the gas-phase reaction GeMe3(SiMe3) → GeMe3 + SiMe3 was studied in CCSD(T)//PBE0-D3(BJ), where its bond dissociation enthalpy at 298 K equals 318.9 kJ/mol.
Within PBE0-D3(BJ), the gas-phase reaction WBr3 → WBr2 + Br (remark: a ground state's spin is unsure) is found to have a bond dissociation enthalpy at 298 K of 363.6 kJ/mol and a reaction entropy at 298 K and 1 bar of 138 J/(mol K).
Within PBE0-D3(BJ), the gas-phase reaction MnCp(CO)2(thf) → MnCp(CO)(thf) + CO (thf: tetrahydrofuran) (remark: this method missed its lab check; a ground state's spin is unsure) is found to have a bond dissociation enthalpy at 298 K of 133.9 kJ/mol and a reaction entropy at 298 K and 1 bar of 217 J/(mol K).
the gas-phase reaction ZrF4(OMe2) → ZrF4 + Me2O was studied in ωB97M(2)//PBE0-D3(BJ) (remark: not checked against measurements), where its bond dissociation enthalpy at 298 K equals 84.4 kJ/mol.
the gas-phase reaction Pt(acnac)2 → Pt(acnac) + acnac (acnac: 4-methylamino-3-penten-2-onato) was studied in CCSD(T)//PBE0-D3(BJ) (remark: not checked against measurements), where its bond dissociation enthalpy at 298 K equals 485.8 kJ/mol.
the gas-phase reaction GeCl3(acac) → GeCl3 + acac (acac: acetylacetonato) was studied in ωB97M-V//PBE0-D3(BJ) (remark: not checked against measurements), where its bond dissociation enthalpy at 298 K equals 287.1 kJ/mol, its Gibbs energy of reaction at 298 K and 1 bar equals 225 kJ/mol, its Gibbs energy of reaction at 500 K and 1 bar equals 181 kJ/mol and its Gibbs energy of reaction at 700 K and 1 bar equals 138 kJ/mol.
the gas-phase reaction Hf(NEt2)4 → Hf(NEt2)3 + NEt2 was studied in ωB97M-V//PBE0-D3(BJ) (remark: not checked against measurements), where its bond dissociation enthalpy at 298 K equals 398.0 kJ/mol, its Gibbs energy of reaction at 298 K and 1 bar equals 335 kJ/mol, its Gibbs energy of reaction at 500 K and 1 bar equals 291 kJ/mol and its Gibbs energy of reaction at 700 K and 1 bar equals 248 kJ/mol.
Within ωB97M-V//PBE0-D3(BJ), the gas-phase reaction LaCp2(NEt2) → LaCp2 + NEt2 (remark: not checked against measurements) is found to have a bond dissociation enthalpy at 298 K of 352.9 kJ/mol, a Gibbs energy of reaction at 298 K and 1 bar of 300 kJ/mol, a Gibbs energy of reaction at 500 K and 1 bar of 262 kJ/mol and a Gibbs energy of reaction at 700 K and 1 bar of 223 kJ/mol.
Within PBE0-D3(BJ), the gas-phase reaction NiI → Ni + I (remark: spin-orbit coupling is treated only roughly; a ground state's spin is unsure) is found to have a bond dissociation enthalpy at 298 K of 271.6 kJ/mol and a reaction entropy at 298 K and 1 bar of 96 J/(mol K).
the gas-phase reaction SiH3(SH) → SiH3 + SH was studied in CCSD(T)//PBE0-D3(BJ) (remark: not checked against measurements), where its bond dissociation enthalpy at 298 K equals 361.5 kJ/mol.
the gas-phase reaction GaCl2(NMe2) → GaCl(NMe2) + Cl was studied in ωB97M(2)//PBE0-D3(BJ) (remark: not checked against measurements), where its bond dissociation enthalpy at 298 K equals 425.3 kJ/mol.
the gas-phase reaction PCl2(OMe) → PCl2 + OMe was studied in ωB97M(2)//PBE0-D3(BJ) (remark: not checked against measurements), where its bond dissociation enthalpy at 298 K equals 370.0 kJ/mol.